{"compound": "HfBr4 on clean β-Mo2N(001)", "system": "coverage 0.69 × 10¹⁴ cm⁻², molecular state", "method": "vdW-DF2", "remark": "the surface is metastable, as it has a lower form", "shortest bond from adsorbate Hf to surface Mo [Å]": 3.01}
{"compound": "Hf precursor TDMAH adsorbed on a bare (110)-oriented Mo substrate", "system": "coverage 0.89 × 10¹⁴ cm⁻², molecular state", "method": "vdW-DF2", "shortest bond from adsorbate Hf to surface Mo [Å]": 3.07}